At the a collision-limit estimate on r²SCAN-D4//PBE0-D3(BJ) level, the gas-phase reaction Rh(iPr-amd)(C2H4)2 → Rh(C2H4)2 + iPr-amd (iPr-amd: N,N'-diisopropylacetamidinato) (remark: not checked against measurements) shows an upper-limit estimate of log10(k_∞ / s⁻¹) at T = 200 °C of -13.0, an upper-limit estimate of log10(k_∞ / s⁻¹) at T = 300 °C of -7.0 and an upper-limit estimate of log10(k_∞ / s⁻¹) at T = 400 °C of -2.9.